| crystal | space group | case | theory | remark | result |
|---|---|---|---|---|---|
| CH2C(O)CHC(C)O* dissociation to CHC(O)CHC(C)O* + H* at the (111) surface of molybdenum | - | - | optB88-vdW//rev-vdW-DF2 | the same calculation in rev-vdW-DF2 missed its lab check | activation energy from the adsorbed reactant 1.17 eV |
| gas-phase dissociative ionization e⁻ + Ti(MeCp)Br3 → Ti(MeCp)Br2⁺ + Br + 2 e⁻ | - | - | B2GP-PLYP-D3(BJ)//ωB97X-D3(BJ) | not checked against measurements | 0 K thermochemical threshold energy 10.54 eV |
| gas-phase electron–BH2(NH2) collision process yielding the BH(NH2)⁺ fragment ion, a neutral H atom and 2 free electrons | - | - | B2GP-PLYP-D3(BJ)//ωB97X-D3(BJ) | not checked against measurements | 0 K thermochemical threshold energy 11.33 eV |
| gas-phase dissociative ionization e⁻ + Ti(iPr)(OMe)3 → Ti(OMe)3 + iPr⁺ + 2 e⁻ | - | - | PBE0-D3(BJ)//ωB97X-D3(BJ) | not checked against measurements | 0 K thermochemical threshold energy 9.37 eV |
| wurtzite-structure Al0.83Sc0.17N with 4.17% of its cation sites occupied by Gd | - | stress-free, one quasi-random Al38Sc8Gd2N48 cell, uniform polarization reversal through the layered hexagonal structure | GGA-PBEsol | - | spontaneous polarization Ps (half the switched charge along c) 119.6 μC cm⁻² |
| SiO2 on strain-free, (001)-oriented Si0.25Ge0.75 | - | Si atom (bonded to 1 O at 1.68 Å, 2 Si at 2.36 to 2.44 Å and 1 Ge at 2.37 Å; 0.7 Å into the Si0.25Ge0.75 from the interface) in a stack | r2SCAN ΔSCF on HSE06 geometries | atoms' shifts narrowly missed their lab check; one small model of the interface; the alloy is an ordered stand-in; the frozen core made Si's shifts 12% too large in test molecules | Si 2p binding energy shift relative to the average inside the Si0.25Ge0.75 layer 0.71 eV |
| clean (110) surface of NiAl | - | C atom (bonded to N and 3 C) of intact adsorbed tBuNH2, coverage 1.08 per nm² | r2SCAN on r2SCAN+rVV10 geometries | the hole is probably overscreened in this small cell | Bader charge of C with the core hole (hole charge included) -0.73 e; Bader electron gain ΔN of the adsorbate in response to core ionization (overestimates the transferred charge) 0.34 |
| Ta-doped Cu Σ5 (210)[001] symmetric tilt grain boundary (fcc) | - | one solute atom per 0.86 nm² | r²SCAN | only its sign was checked against measurements | Rice-Wang change in work of separation per solute atom, solute left in its as-cleaved position (negative if embrittling) 1.65 eV; change in ideal work of separation per area, solute remaining where cleavage leaves it 0.31 J/m² |
| substitutional Br on one Al site 2.3 Å below the Al-terminated θ-CuAl2(001) surface | - | Br relaxes off the site | BEEF-vdW on rescaled rev-vdW-DF2 geometries | the same calculation in rev-vdW-DF2 missed its lab check on pure metals; metastable, as a structure with a displaced host atom lies over 1 eV lower | E_sub (Br from HBr(g) − ½H2(g), Al to Al(s)) 2.46 eV; E_segr from a like site at 4.7 Å depth to this site (negative if exothermic) 0.34 eV |
| gaseous NCl | - | name: nitrogen monochloride | r2SCAN-D4//ωB97X-D3(BJ) | not checked against measurements; the ion is at best metastable | adiabatic electron affinity 0.55 eV; VDE of the anion 0.70 eV |
| RuYSi | Pnma | r2SCAN structure, axes b < a < c | GGA-PBEsol | - | average Fermi velocity 2.82 ×10⁵ m/s |
| layered hexagonal phase of GaN with a lutetium cation fraction of 4.17%, constrained to stay flat | - | stress-free, one quasi-random Ga46Lu2N48 cell | r2SCAN+rVV10 | not checked against measurements | E − Ewz 454.3 meV per formula unit |
| an O vacancy with added F near the interface of amorphous HfO2 on monolayer WSe2 | - | 2.0 Å into the amorphous HfO2 from interface 1 | r2SCAN+rVV10 | one site in one model; the defect moves or rebonds away from this site; includes a wider rearrangement of the stack; a lower structure may be missing; not checked against measurements | passivation reaction energy (negative if exothermic) exchanging atoms with F2 molecules (Fermi level at mid-gap of monolayer WSe2) -5.63 eV; passivation reaction energy (negative if exothermic) from HF, releasing 1/2 H2 (Fermi level at mid-gap of monolayer WSe2) -2.82 eV |
| rs-AlN with 16.7 cation% Sc | - | stress-free, one quasi-random Al40Sc8N48 cell | DFT-LDA | the same calculation in r2SCAN+rVV10 missed its lab check | E − Ewz 89.7 meV per formula unit |
| TaC/AlN/TaC stack in short circuit ((0001)-oriented wurtzite film, C-terminated (111) electrodes) | - | 8 cation planes thick, rock-salt TaC strained to fit the film, abrupt single-domain model | PBEsol with a finer k-mesh on r2SCAN+rVV10 geometries | the same calculation in r2SCAN+rVV10 missed its lab check; includes any change in the interface's bonding | ferroelectric modulation of the electron barrier height (polarisation away from minus towards the electrode) -1.58 eV |
| wurtzite AlN | P63mc | vacancy of Al next to interstitial H, charge 0, Cs symmetry, local vibrational mode: the 2nd highest of 3, a bend or wag of H across its bond to N | HSE06 at r2SCAN's lattice | the ground state's spin is unsure | harmonic wavenumber ν̃ 1004 cm-1 |
| the gas-phase reaction GaMe2I → GaMeI + Me | - | - | a collision-limit estimate on r2SCAN-D4//PBE0-D3(BJ) | not checked against measurements | common logarithm of an upper bound on the high-pressure-limit rate constant in s⁻¹ at 200 °C -12.7; common logarithm of an upper bound on the high-pressure-limit rate constant in s⁻¹ at 300 °C -7.2; common logarithm of an upper bound on the high-pressure-limit rate constant in s⁻¹ at 400 °C -3.4 |
| amorphous SiO2 with 4.1 OH per nm² | - | reaction AlMe3 → AlC2H6* + CH3* (AlMe3 = trimethylaluminium), 1.45 nm² cell, gas at 10 Pa | transition-state theory on HSE06-D3(BJ)//r2SCAN+rVV10 | r2SCAN+rVV10 missed its lab check on sticking probabilities; one patch of a glass that a learned potential made; the slab has a lower form; with estimated vibrations | log10 of the net rate per site in s⁻¹ at 150 °C, for this reaction in the absence of competing ones -21.5; log10 of the net rate per site in s⁻¹ at 250 °C, for this reaction in the absence of competing ones -17.6; log10 of the net rate per site in s⁻¹ at 350 °C, for this reaction in the absence of competing ones -14.9; log10 of the net rate per site in s⁻¹ at 450 °C, for this reaction in the absence of competing ones -13.0 |
| amorphous InGaZnO4 (a-InGaZnO4) | - | O atom (bonded to 1 Ga and 2 Zn; 3.32 Å from the defect) at an O vacancy holding one H (charge +1; as H on metal; the missing O was bonded to 1 In, 2 Ga and 1 Zn; nearest metals Ga at 1.8 Å, Zn at 2.1 Å, In at 2.3 Å, Ga at 2.3 Å and Ga at 3.4 Å) | r²SCAN | such values missed their lab check; a learned potential made the glass | ¹⁷O quadrupolar coupling constant C_Q -4.36 MHz; electric-field-gradient (EFG) asymmetry η 0.28 |
| ZnS (zinc(II) sulfide) | F-43m | (111) surface plane, 18.7 Å slab, with a stepped cut in a cell of 7.63 × 7.63 Å at 60° | r²SCAN | may depend on the slab's thickness; may be a surface state | depth of the highest filled level below the vacuum level (the lower of its 2 distinct values) 5.52 eV; depth of the highest filled level below the vacuum level (the higher of its 2 distinct values) 5.72 eV |
| dissociative attachment process e + AlCl2Br → Br + AlCl2⁻ in the gas phase | - | - | PBE0-D3(BJ)//ωB97X-D3(BJ) | not checked against measurements | 0 K thermochemical threshold energy 1.92 eV |
| rupture of the silicon–carbon bond of the low-k organosilicate model compound Si(OSiH3)3-CH3 by the NH2O⁻ anion in an aqueous medium | - | 3 further explicit waters, etchant at 1 mol/L, associative path | LC-ωPBE-D3(BJ)/SMD//B3LYP-D4 | this method missed its lab check | Gibbs free energy of the product complex relative to the separated reactants at 25 °C -83.1 kJ/mol |
| splitting of Ta(CO)4* into Ta(CO)3* and CO* on the TaSi2(10-12) surface with silicon as the outermost layer | - | - | RPBE//rev-vdW-DF2 | the surface itself rearranges; the barrier may be too low, as DFT didn't follow the whole path; the top lies below the separated reactants or products | activation energy from the adsorbed reactant -0.02 eV |
| clean silver (111) surface | - | ordered monolayer of the thiol C6H6S (R-SH → RS* + ½ H2, R = phenyl) | optB88-vdW on rev-vdW-DF2 geometries | not checked against measurements; without the metal adatoms that real thiolates bind; a small difference, which magnifies errors | differential reaction energy per molecule from 3.47 to 3.97 molecules/nm² (negative = favorable) -1.1 eV; differential reaction energy per molecule from 3.97 to 4.63 molecules/nm² (negative = favorable) -1.1 eV |
| CH3 on Si-precovered (16.1 nm⁻²), Si-terminated CoSi2(111) | - | 1.12 nm² cell | r2SCAN+rVV10//rev-vdW-DF2 | the same calculation in rev-vdW-DF2 missed its lab check on clean surfaces | surface binding energy of the adsorbate, Eb (negative if bound) -2.76 eV; E_ads − E_ads(clean surface), positive if weaker -0.43 eV |
| amorphous phase of In-Ga-Zn-O with 3:1:1 cation stoichiometry | - | In atom (bonded to 4 O; 3.21 Å from the defect) at an O vacancy holding two H (charge +2; as one H on metal and a hydroxyl; the missing O was bonded to 3 In and 1 Ga; nearest metals Ga at 1.7 Å, In at 2.3 Å, In at 2.6 Å, In at 2.9 Å and In at 3.3 Å) | r²SCAN | such values missed their lab check, which had only other elements; a learned potential made the glass | ¹¹⁵In quadrupolar coupling constant C_Q 243 MHz; electric-field-gradient (EFG) asymmetry η 0.36 |
| pristine Ru(0001) | - | reaction HfCl4 → HfCl3* + Cl* at a full inhibitor layer of butylamine (bound by BuNH2 → C4H10N* + ½ H2; 2.5 per nm²), less one molecule per cell,, 1.57 nm² cell | optB88-vdW//r2SCAN+rVV10 | not checked against measurements | transition-state energy relative to the separated reactants -2.49 eV; activation energy from the adsorbed state 0.18 eV; ΔE‡ shift of the TS level by the inhibitor (inhibited − uninhibited, best site on each) -0.24 eV; ΔEr for forming the adsorbed products from the non-interacting reactants -2.55 eV |
| H-covered Si(001)-(2×1) with unrebonded SB step edges, apart from the reacting sites | - | reaction SnH4(g) → SnH3* + H* (dissociative adsorption) at two neighbouring atoms of a step's edge (bare Si and bare Si), 4.73 nm² cell | transition-state theory on rev-vdW-DF2//r2SCAN+rVV10 | r2SCAN+rVV10 missed its lab check on barriers; a barrierless path may exist; a spin crossing wasn't calculated; its electronic state is in doubt | log10(rate/s⁻¹) per free site from the gas at 1 Torr, 800 °C 4.4; log10(rate/s⁻¹) per free site from the gas at 1 Torr, 1000 °C 4.3 |
| gaseous RhCp(CO)⁺ | - | doublet, cation of: carbonyl(cyclopentadienyl)rhodium | ωB97X-D3(BJ) | - | Hirshfeld partial charge on rhodium 0.48 e; Hirshfeld charge of the cyclopentadienyl ligand 0.39 e; sum of Hirshfeld atomic charges over the CO ligand 0.13 e; Hirshfeld ρs(Rh) 0.66; Hirshfeld spin population ρs(Cp) 0.29; Hirshfeld spin population on the carbonyl ligand 0.06 |
| ordered Hf0.5Zr0.5O2 | Pc | Mn interstitial defect, an ordered alloy, in the lowest form on its migration path | HSE | a rival form or path lies close; the supercell may bias an open shell's anisotropy; not checked against measurements | lowest principal value of the force dipole tensor at defect charge q = 0 (positive when it dilates the crystal) 9.8 eV; intermediate principal elastic dipole component, charge 0 (sign convention: positive = expansive) 11.9 eV; largest principal value of the elastic dipole tensor in charge state 0 (positive for lattice expansion) 18.1 eV |
| BPSG (Si28B6P4O75 model, Si:B:P = 14:3:2) | - | reaction P=O + H2O → P(OH)-OH of one molecule with one P=O bond, at one 1.45 Å bond picked as typical, with the attacked P bonded to O at 1.45, O at 1.57, O at 1.57 and O at 1.58 Å, and the double bond's O to P at 1.45 Å, the 2nd of 2 such, in the product | r2SCAN+rVV10 | the glass is a bond-switching model | distance from the attacked P to the double bond's O 1.59 Å; P(attacked)–O(molecule) distance 1.67 Å; separation of the migrating hydrogen from the molecule-derived oxygen 2.04 Å; distance from the double bond's O to the transferred H 0.97 Å |
| monoclinic (P21/c) HfO2 with Sc on 3.12% of the cation sites and Nb on 3.12% of the cation sites | - | stress-free, one quasi-random Hf30ScNbO64 cell | HSE | not checked against measurements | calculated electronic band gap (counting any defect levels) 4.59 eV |